Simulation summary

Y3AlO in Pm-3m by LDA => D(E) averaged from about 0.4 eV below to about 0.4 eV above EF 0.577 states/eV per atom
Ti2Sn in P6_3/mmc by optB86b-vdW (remark: doubtful: the average over energy may be far from the value at the Fermi level itself, and can even change the other way) => D(E) averaged from about 0.4 eV below to about 0.4 eV above EF 0.942 states/eV per atom